First-principles data

When orthorhombic Al2 La1 Si1 Sn1 (space group Cmcm) is calculated with HSE12s+SOC (remark: doubtful: the cell and its end members may not have kept one structure), the energy of mixing from LaAl2Si2 and LaAl2Sn2 in the I4/mmm structure is 32.51 meV/atom.

We ran HSE06 on La2Al4Sn3Si (space group Amm2) (remark: doubtful: the cell and its end members may not have kept one structure) and found that its energy of mixing from LaAl2Si2 and LaAl2Sn2 in the I4/mmm structure is 10.24 meV/atom.